DFT results

Task: estimate the harmonic transition-state theory on rev-vdW-DF2 result for the reaction SiHOC(CH3)(CHC(CH3)(O))* → acac* + SiH* on Ni/Si-terminated NiSi(010) (axes b < a < c) (acac: acetylacetonate) (remark: this method missed its lab check on barriers).
Answer: log10 of the forward rate constant in s⁻¹ (200 °C) 12.2, log10 of the forward rate constant in s⁻¹ (300 °C) 12.3, log10 of the forward rate constant in s⁻¹ (400 °C) 12.3 and log10 of the backward rate constant in s⁻¹ (300 °C, per site at unit coverages) 6.7

Q: What does rev-vdW-DF2 give for CHNH adspecies on the Si termination of NbSi₂(101̄2)?
A: The shortest bond from adsorbate C to surface Si is 1.85 Å, the shortest bond from adsorbate C to surface Nb is 2.36 Å, the shortest bond from adsorbate N to surface Si is 1.85 Å, the shortest bond from adsorbate N to surface Nb is 2.33 Å, the C-H bond length within the adsorbate is 1.09 Å and the C-N bond length within the adsorbate is 1.39 Å.

Task: estimate the LAK ΔSCF on r2SCAN geometries result for an In atom (with a share of the trapped electrons; neighbours O at 2.10, 2.19, 2.20 and 2.24 Å; nearest metal In at 2.99 Å; 2.86 Å from the defect) at interstitial H (charge -1; as a hydroxyl; nearest metals Ga at 2.3 Å, Zn at 2.5 Å, In at 2.7 Å, In at 2.8 Å and Zn at 2.8 Å) in amorphous In-Ga-Zn oxide (In:Ga:Zn = 2:1:1) (remark: not checked against measurements; a learned potential made the glass; it may ionize in a larger cell; metals trap two of the electrons, and in HSE06 such forms are almost never as stable as charge +1; includes a lasting rearrangement of the glass; without the cell's charged background, about 0.2 eV higher per unit of positive charge).
Answer: core-level In 3d binding-energy shift (relative to its element's mean in the defect-free film) -0.48 eV

Task: estimate the r2SCAN molecular dynamics result for a recoiling As atom in GaAs (F-43m) (bonded to 4 Ga, 144-atom cell at 0 K, kicked along [-0.08 -1 -0.75], 33° from pointing at a bonded neighbour, on a line that passes 0.6 Å from the As atom 4.0 Å ahead, one trajectory after a recoil of 24.8 eV).
Answer: potential energy over the perfect crystal's (at 5.55 fs) 1.23 eV, potential energy over the perfect crystal's (at 8.46 fs) 2.95 eV, potential energy over the perfect crystal's (at 13.12 fs) 6.52 eV, potential energy over the perfect crystal's (at 18.35 fs) 7.63 eV, potential energy over the perfect crystal's (at 27.89 fs) 5.86 eV and potential energy over the perfect crystal's (at 40.5 fs) 10.12 eV

Task: estimate the DD-PBE0 result for F at an interstitial site in amorphous InGaZnO₄ formed by cooling at 3 K/ps (site of a threefold-coordinated fluoride anion at charge -1, F bound to Ga at 2.08 Å and Zn at 2.15 and 2.17 Å, E_F at the bottom of the conduction band, with respect to ½F₂) (remark: a learned potential made the glass; not checked against measurements; one site in one model).
Answer: formation energy (charge -1) -3.61 eV

Q: What does scalar-relativistic r2SCAN give for the rubidium–mercury neutral-atom pair in isolation (best candidate found for the electronic ground state)?
A: The highest occupied orbital energy (0.8 Å apart) is -2.78 eV, the highest occupied orbital energy (0.9 Å apart) is -2.60 eV, the highest occupied orbital energy (1 Å apart) is -2.57 eV, the highest occupied orbital energy (1.1 Å apart) is -2.60 eV, the highest occupied orbital energy (1.2 Å apart) is -2.61 eV and the highest occupied orbital energy (1.3 Å apart) is -2.58 eV.

Q: What does r2SCAN meta-GGA give for O interstitial segregant at the (101)[010] symmetrical tilt grain boundary in CuAl₂ (θ phase) (one impurity atom per 0.92 nm²) (remark: not checked against measurements; a lower structure of the clean boundary exists)?
A: The Rice-Wang change in the work of separation per solute atom (negative if embrittling) (solute at its most stable site on either fracture surface) is 0.44 eV, the change in the work of separation per area (solute at its most stable site on either fracture surface) is 0.08 J/m² and the free-surface segregation energy from an interstitial site in bulk CuAl2 (negative if bound) (solute at its most stable site on either fracture surface) is -0.10 eV.

Q: What does HSE06-D3(BJ)//r2SCAN+rVV10 give for the reaction [C4H10O3P]* + Ru(chd)(CO)3 → [C4H10O3P]Ru(chd)(CO)2* + CO (Ru(chd)(CO)3 = tricarbonyl(1,3-cyclohexadiene)ruthenium) at a full inhibitor layer of butylphosphonic acid (bound by BuPO3H2 + OH* → PC4H10O3* + H2O; 0.7 per nm²) on methylated amorphous SiO2 (a model of SiOCH), with 2.8 Si-CH3 and 1.4 OH per nm² (1.45 nm² cell) (remark: not checked against measurements; one patch of a glass that a learned potential made; the slab may have a lower form)?
A: The reaction energy (from the separated reactants to the adsorbed products) is 0.72 eV and the reaction energy (from the separated reactants to the separated products) is 0.93 eV.

Q: What does HSE06 on r2SCAN geometries give for an O vacancy (charge +1; the missing O was bonded to 1 In and 2 Zn; nearest metals Zn at 1.8 Å, In at 1.9 Å, Zn at 1.9 Å, Zn at 2.9 Å and In at 3.0 Å) in amorphous multicomponent oxide with In, Ga and Zn cations in a mole ratio of 1:1:4 (remark: not checked against measurements; a learned potential made the glass; this form is never the stable one in HSE06)?
A: The standard deviation of the whole ESR pattern from In, Ga and H hyperfine splittings is 132.5 mT, the standard deviation of the whole ESR pattern from In, Ga and H hyperfine splittings (without the nucleus that adds most) is 2.7 mT and the participation ratio of the spin (as a share of a cell of about 160 atoms) is 0.068.

Q: What does r2SCAN meta-GGA give for a Ga atom (with a share of the trapped electrons; neighbours O at 1.86, 1.88 and 1.97 Å; nearest metal Ga at 2.58 Å; 1.53 Å from the defect) at an O vacancy (charge 0; the missing O was bonded to 1 In and 2 Ga; nearest metals Ga at 1.5 Å, Ga at 1.6 Å, In at 2.3 Å, In at 3.5 Å and Ga at 3.6 Å) in amorphous In-Ga-O with In:Ga = 1:1 (remark: not checked against measurements; a learned potential made the glass; includes a lasting rearrangement of the glass; with the core hole its sign may differ)?
A: The initial-state Ga 1s binding-energy shift (relative to its element's mean in the defect-free film) is 0.20 eV and the initial-state Ga 1s binding-energy shift (relative to the same atom without the defect) is -0.03 eV.

Q: What does LAK give for a Mo vacancy in a stack of amorphous Al2O3 between Mo(110) electrodes (4.4 Å inside the electrode from interface 1, at a site bonded to 14 Mo, 8.9×10¹³ per cm²) (remark: one site in one model; not checked against measurements)?
A: The formation energy at the electrode's Fermi level (against bcc Mo) is 3.05 eV.

Q: What does RPBE//rev-vdW-DF2 give for the reaction 2 Ni(dmap)2(g) + SiH3N(CH3)2(g) → Ni2Si(s) + 4 CH3N(CH3)CH2C(CH3)O(g) + CH3NCH2(g) + 4 H2(g) (dmap: 1-dimethylamino-2-propoxide) (remark: this method missed its lab check, putting depositions too far uphill)?
A: The electronic reaction energy is -0.03 eV, the reaction free energy with each gas at 1 bar (200 °C) is -5.89 eV, the reaction free energy with each gas at 1 bar (300 °C) is -6.93 eV and the reaction free energy with each gas at 1 bar (400 °C) is -7.96 eV.

Q: What does LC-ωPBE-D3(BJ)/SMD//B3LYP-D4 give for the aqueous-phase scission of the Si–Si bond in SiH₃-SiH₃ (a molecular model of silicon) by HF (3 additional explicit water molecules, 1 M etchant, associative mechanism) (remark: this method missed its lab check)?
A: The Gibbs energy barrier at 25 °C (largest rise from the reactants or any minimum reached first) is 120.4 kJ/mol and the log10 of the Eyring rate per bond in s⁻¹ (25 °C, 1 mol/L of etchant) is -8.3.

Q: What does transition-state theory on r2SCAN+rVV10 give for MoCl5 adsorbed on a full inhibitor layer of 2,2,6,6-tetramethyl-3,5-heptanedione (enol) (bound by Hthd → C11H19O2* + ½ H2; 1.3 per nm²) on Mo (110), bare (1.54 nm² supercell) (remark: not checked against measurements; with estimated vibrations)?
A: The Arrhenius activation energy of molecular desorption (400 °C) is 6.10 eV, the log10 of the prefactor of molecular desorption in s⁻¹ (400 °C) is 18.1, the log10 of the rate constant of molecular desorption in s⁻¹ (250 °C) is -40.7, the log10 of the rate constant of molecular desorption in s⁻¹ (400 °C) is -27.6 and the log10 of the rate constant of molecular desorption in s⁻¹ (550 °C) is -19.3.

Task: estimate the ωB97M-V//ωB97X-D3(BJ) result for removal of one neutral hydrogen atom from BH₂⁺ in vacuum to leave BH⁺ (remark: not checked against measurements).
Answer: dissociation energy at 0 K 5.04 eV

Q: What does transition-state theory on r2SCAN-D4//PBE0-D3(BJ) give for the gas-phase reaction HfCp2Cl2 + H2O → HfCpCl2(OH) + CpH (remark: not checked against measurements; the barrier from the reactants' complex may be much higher)?
A: The log10 of the rate per molecule in s⁻¹ under 100 Pa of the co-reactant (200 °C) is -4.2, the log10 of the rate per molecule in s⁻¹ under 100 Pa of the co-reactant (300 °C) is -3.0 and the log10 of the rate per molecule in s⁻¹ under 100 Pa of the co-reactant (400 °C) is -2.1.